Calculated properties

Calculations on tetragonal ordered CsCdP0.5Sb0.5 [P4mm] with WC yield an average DOS within approximately ±0.4 eV of the Fermi level of 0.111 states/eV per atom.